Calculated properties

Formula & Symmetry & Case & Method & Remark & Result \\
\hline
Ti$_5$Co$_2$ intermetallic & C2/c, #15 & neutral native Co interstitial, 28-atom cell, Co-rich & hybrid DFT (HSE06) & doubtful: it includes the strain energy of another functional's geometry & energy of formation 0.60 eV \\
calcium tin oxide Ca$_9$Sn$_3$O$_2$ & P$\bar{3}$m1, #164 & neutral Sn-site vacancy (site 2 of 2), 28-atom cell & DFT (LDA) & - & total magnetic moment per cell 0.001 μ_B; maximum spin magnetic moment on a single atom 0.001 μ_B \\
La$_2$Pd$_4$ZnAl$_3$ intermetallic & C222, #21 & Tl on the Al site (4-fold site), 1 in 9 & rev-vdW-DF2 & - & DOS within ~0.4 eV of E$_F$ 0.659 states/eV per atom \\
dihafnium sulfide & P6$_3$/mmc, #194 & (11$\bar{2}$0) surface, 6.7 Å film & hybrid DFT (HSE06) & - & work function 3.36 eV \\